Computed values

When orthorhombic PtCuLa4Ba2O10 (Cmmm) is calculated with HSE06, the high-frequency dielectric constant is 4.65, the refr. index is 2.16, the Δn is 0.055, the below-bandgap Fresnel reflectance is 0.134 and the α_el is 36.6 Å³ per formula unit.
We ran HSE06 on cubic NbCrBa2O6 (Fm-3m) and found that its high-frequency dielectric constant is 4.96, its refr. index is 2.23, its Δn is 0.000, its below-bandgap Fresnel reflectance is 0.145 and its α_el is 17.8 Å³ per formula unit.
We ran r²SCAN and r²SCAN+rVV10 on CdI2-type SiS2 and found that its high-frequency dielectric constant is 6.22, its ionic permittivity is 4.46, its refr. index is 2.49, its Δn is 0.585, its below-bandgap Fresnel reflectance is 0.183 and its α_el is 8.33 Å³ per formula unit.
We ran r2SCAN on Ca3V2O8 (C2/m) (remark: has imaginary modes) and found that its high-frequency dielectric constant is 3.69, its refr. index is 1.92, its Δn is 0.062, its below-bandgap Fresnel reflectance is 0.099, its α_el is 19.0 Å³ per formula unit and its highest LO frequency of the IR-active modes is 1011 1/cm. Measurements on Ca3V2O8 (R3c) find a refractive index of 1.89 (single crystal).